DFT results

Bi3Ga3Au4 (space group P3m1), biaxially strained by +1% in the (0001) plane
functional: DFT (PBEsol)
cell volume per atom: 23.1 Å³/atom